{"formula": "amorphous InGaZnO₄ with a surface OH density of 6.9 nm⁻²", "case": "reaction O-H* + Sn(OMe)4 → O-Sn(OMe)3* + MeOH (first ligand exchange), in-plane supercell area of 1.16 nm²", "xc": "r2SCAN+rVV10", "remark": "one patch of a glass that a learned potential made", "new Sn-O bond length in the product [Å]": 1.96}